formula, symmetry, theory, r2SCAN gap with SOC [eV], measured
Ba2YScS5, #36, r²SCAN + SOC, 2.19, -
KYW2O8, C2/c, r²SCAN + SOC, 4.09, band gap = 4.3 eV (single crystal)
Sr4BiSbO, Cmcm, r²SCAN + SOC, 0.90, -
Ca2Ge(PO4)2·2H2O, #2, r²SCAN + SOC, 4.27, -
BSeF, Pm, r²SCAN + SOC, 3.72, -
LaZr2F11, Ibam, r²SCAN + SOC, 6.71, -
LiBNH5, Pbca, r²SCAN + SOC, 4.75, -
BaCdIn2Cl6, #148, r²SCAN + SOC, 3.40, -